Computed values

formula	case	theory	remark	result
6-atom Mn cluster on the Ag(111) surface	lowest-energy structure found, unreacted with the surface	r²SCAN+rVV10	this method missed its lab check	binding energy per atom against isolated adatoms (positive if bound) 0.52 eV; energy to detach one atom as an isolated adatom 0.71 eV; binding energy per atom against free atoms (positive if bound) 2.53 eV; energy to split into adsorbed clusters of 4 and 2 atoms 1.23 eV; energy to split into adsorbed clusters of 3 and 3 atoms 1.08 eV
magnesium cluster (n = 6) on a monolayer MoTe2 support	lowest-energy structure found, unreacted with the surface	GGA-PBEsol	the same calculation in r2SCAN+rVV10 missed its lab check	binding energy per atom against isolated adatoms (positive if bound) 0.46 eV; energy to detach one atom as an isolated adatom 0.43 eV; energy per atom relative to the bulk metal 0.87 eV; binding energy per atom against free atoms (positive if bound) 0.84 eV; energy to split into adsorbed clusters of 4 and 2 atoms 0.77 eV; energy to split into adsorbed clusters of 3 and 3 atoms 0.53 eV
Co_6 on hydroxylated monoclinic HfO2(-111) (2.3 terminal, 2.3 bridging OH per nm²)	lowest-energy structure found, unreacted with the surface	r²SCAN+rVV10	this method missed its lab check; rests on an intact structure that is metastable against reacting with the surface	binding energy per atom against isolated adatoms (positive if bound) 0.99 eV; energy to detach one atom as an isolated adatom 1.10 eV; binding energy per atom against free atoms (positive if bound) 3.09 eV; energy to split into adsorbed clusters of 4 and 2 atoms 1.24 eV; energy to split into adsorbed clusters of 3 and 3 atoms 1.25 eV
cluster of 2 Nb atoms on Si(111) with each top Si atom bonded to one CH3	lowest-energy structure found, unreacted with the surface	GGA-PBEsol	the same calculation in r2SCAN+rVV10 missed its lab check; an atom lies within the surface; includes the cost of raising sunken adatoms to the surface; rests on an intact structure that is metastable against reacting with the surface	binding energy per atom against isolated adatoms (positive if bound) -1.30 eV; energy to detach one atom as an isolated adatom -2.60 eV
rhenium cluster (n = 2) on a monolayer MoSe2 support	lowest-energy structure found, unreacted with the surface	r²SCAN+rVV10	this method missed its lab check; rests on an intact structure that is metastable against reacting with the surface	binding energy per atom against isolated adatoms (positive if bound) 1.50 eV; energy to detach one atom as an isolated adatom 3.00 eV; energy per atom relative to the bulk metal 5.17 eV; binding energy per atom against free atoms (positive if bound) 2.79 eV
Zn_3 on clean rutile TiO2(110)	lowest-energy structure found, unreacted with the surface	rev-vdW-DF2	the same calculation in r2SCAN+rVV10 missed its lab check; depends on the slab's thickness; the flat form isn't level	binding energy per atom against isolated adatoms (positive if bound) 0.41 eV; energy to detach one atom as an isolated adatom 0.86 eV; energy per atom relative to the bulk metal 0.40 eV; binding energy per atom against free atoms (positive if bound) 0.70 eV
a 2-atom Mg cluster on Ir(111)	lowest form found, unreacted with the surface	r²SCAN+rVV10	this method missed its lab check	binding energy per atom against isolated adatoms (positive if bound) -0.09 eV; energy to detach one atom as an isolated adatom -0.19 eV; energy per atom relative to the bulk metal -1.08 eV; binding energy per atom against free atoms (positive if bound) 2.90 eV
3-atom magnesium nucleus on α-cristobalite SiO2(101) bearing 4.9 single (non-geminal) silanols per nm²	lowest-energy structure found, unreacted with the surface	GGA-PBEsol	the same calculation in r2SCAN+rVV10 missed its lab check; may include a change of the surface itself	binding energy per atom against isolated adatoms (positive if bound) 0.20 eV; energy to detach one atom as an isolated adatom 0.46 eV; energy per atom relative to the bulk metal 1.33 eV; binding energy per atom against free atoms (positive if bound) 0.39 eV
3-atom Ni cluster on TiN(111) capped by 1 ML F occupying the N sites of the following layer	lowest-energy structure found, unreacted with the surface	r²SCAN+rVV10	this method missed its lab check; rests on an intact structure that is metastable against reacting with the surface; an idealized termination	binding energy per atom against isolated adatoms (positive if bound) 0.67 eV; energy to detach one atom as an isolated adatom 1.63 eV; energy per atom relative to the bulk metal 2.96 eV; binding energy per atom against free atoms (positive if bound) 1.89 eV
4-atom Mn cluster on H-terminated Ru(0001), H in fcc sites at full monolayer coverage	lowest-energy structure found, unreacted with the surface	r²SCAN+rVV10	this method missed its lab check; a larger cell may hold a lower, longer shape; rests on an intact structure that is metastable against reacting with the surface	binding energy per atom against isolated adatoms (positive if bound) 0.36 eV; energy to detach one atom as an isolated adatom 0.50 eV; binding energy per atom against free atoms (positive if bound) 2.98 eV; energy to split into adsorbed clusters of 2 and 2 atoms 0.96 eV
3-atom Pt cluster on the Rh(111) surface	lowest-energy structure found, unreacted with the surface	r²SCAN+rVV10	this method missed its lab check; the slab's magnetism may be an artefact	binding energy per atom against isolated adatoms (positive if bound) 0.45 eV; energy to detach one atom as an isolated adatom 0.93 eV; energy per atom relative to the bulk metal 0.71 eV; binding energy per atom against free atoms (positive if bound) 5.40 eV
3-atom W cluster on bare β-Si3N4(0001)	lowest-energy structure found, unreacted with the surface	r²SCAN+rVV10	this method missed its lab check; the intact adatom is only metastable; the surface is metastable, as it has a lower form	binding energy per atom against isolated adatoms (positive if bound) 0.13 eV
adsorbed palladium cluster of 2 atoms on clean NiAl(110)	lowest-energy structure found, unreacted with the surface	r²SCAN+rVV10	this method missed its lab check	binding energy per atom against isolated adatoms (positive if bound) 0.05 eV; energy to detach one atom as an isolated adatom 0.10 eV; binding energy per atom against free atoms (positive if bound) 4.26 eV
a 3-atom Bi cluster on bare MgO(100)	lowest form found, unreacted with the surface	GGA-PBEsol	the same calculation in r2SCAN+rVV10 missed its lab check; a cluster changed between flat and heaped in this method; the heaped form may be barely stable, or a saddle; the flat form isn't level	binding energy per atom against isolated adatoms (positive if bound) 1.58 eV; energy to detach one atom as an isolated adatom 2.28 eV; binding energy per atom against free atoms (positive if bound) 2.12 eV
cluster of 5 Pd atoms on pristine, unpassivated wurtzite ZnO(10-10)	lowest-energy structure found, unreacted with the surface	rev-vdW-DF2	the same calculation in r2SCAN+rVV10 missed its lab check	binding energy per atom against isolated adatoms (positive if bound) 0.81 eV; energy to detach one atom as an isolated adatom 1.19 eV; energy per atom relative to the bulk metal 1.26 eV; binding energy per atom against free atoms (positive if bound) 2.77 eV; energy to split into adsorbed clusters of 3 and 2 atoms 1.82 eV
Nb_4 on bare Ge(100)-p(2×2) with tilted (buckled) dimers	lowest-energy structure found, unreacted with the surface	r²SCAN+rVV10	this method missed its lab check; may include a change of the surface itself; an atom lies within the surface; the flat form isn't level	binding energy per atom against isolated adatoms (positive if bound) 0.31 eV; energy to detach one atom as an isolated adatom 1.21 eV
a 2-atom Zn cluster on Cu(100)	lowest form found, unreacted with the surface	GGA-PBEsol	the same calculation in r2SCAN+rVV10 missed its lab check	binding energy per atom against isolated adatoms (positive if bound) 0.08 eV; energy to detach one atom as an isolated adatom 0.15 eV; energy per atom relative to the bulk metal -0.12 eV; binding energy per atom against free atoms (positive if bound) 1.71 eV
a 5-atom Zn cluster on bare ZrN(100)	lowest form found, unreacted with the surface	RPBE	the same calculation in r2SCAN+rVV10 missed its lab check; a larger cell may hold a lower, longer shape	binding energy per atom against isolated adatoms (positive if bound) 0.25 eV; energy per atom relative to the bulk metal 0.36 eV; binding energy per atom against free atoms (positive if bound) 0.38 eV; energy to split into adsorbed clusters of 3 and 2 atoms 0.54 eV
a 4-atom Zn cluster on bare TiC(100)	lowest form found, unreacted with the surface	GGA-PBEsol	the same calculation in r2SCAN+rVV10 missed its lab check	binding energy per atom against isolated adatoms (positive if bound) 0.83 eV; energy to detach one atom as an isolated adatom 1.25 eV; energy per atom relative to the bulk metal 0.37 eV; binding energy per atom against free atoms (positive if bound) 1.21 eV; energy to split into adsorbed clusters of 2 and 2 atoms 1.33 eV
a 4-atom Mg cluster on hydroxylated α-Al2O3(0001), with 15.3 bridging OH per nm²	lowest form found, unreacted with the surface	r²SCAN+rVV10	this method missed its lab check; may include a change of the surface itself	binding energy per atom against isolated adatoms (positive if bound) 0.39 eV; energy to detach one atom as an isolated adatom 0.76 eV; energy per atom relative to the bulk metal 0.90 eV; binding energy per atom against free atoms (positive if bound) 0.92 eV; energy to split into adsorbed clusters of 2 and 2 atoms 1.69 eV
adsorbed iridium cluster of 2 atoms on clean monoclinic WO3(001)	lowest-energy structure found, unreacted with the surface	GGA-PBEsol	the same calculation in r2SCAN+rVV10 missed its lab check; an atom lies within the surface	binding energy per atom against isolated adatoms (positive if bound) 0.32 eV; energy to detach one atom as an isolated adatom 0.64 eV; energy per atom relative to the bulk metal 3.31 eV; binding energy per atom against free atoms (positive if bound) 5.07 eV
adsorbed magnesium cluster of 2 atoms on clean RuO2(110)	lowest-energy structure found, unreacted with the surface	GGA-PBEsol	the same calculation in r2SCAN+rVV10 missed its lab check; the slab's magnetism may be an artefact	binding energy per atom against isolated adatoms (positive if bound) 0.13 eV; energy to detach one atom as an isolated adatom 0.26 eV; energy per atom relative to the bulk metal -1.43 eV; binding energy per atom against free atoms (positive if bound) 3.14 eV
a 4-atom Mn cluster on θ-TaN(0001), with a full layer of NH in the places of the next N	lowest form found, unreacted with the surface	GGA-PBEsol	the same calculation in r2SCAN+rVV10 missed its lab check; rests on an intact structure that is metastable against reacting with the surface; an idealized termination	binding energy per atom against isolated adatoms (positive if bound) -0.07 eV; energy to detach one atom as an isolated adatom -0.61 eV; binding energy per atom against free atoms (positive if bound) 2.92 eV; energy to split into adsorbed clusters of 2 and 2 atoms -0.11 eV
a 3-atom Mn cluster on a free monolayer of MoS2, with one top S in 16 missing	lowest form found, unreacted with the surface	rev-vdW-DF2	the same calculation in r2SCAN+rVV10 missed its lab check; each separated part has a vacancy of its own; rests on an intact structure that is metastable against reacting with the surface; the flat form isn't level	binding energy per atom against isolated adatoms (positive if bound) -0.88 eV; energy to detach one atom as an isolated adatom -0.88 eV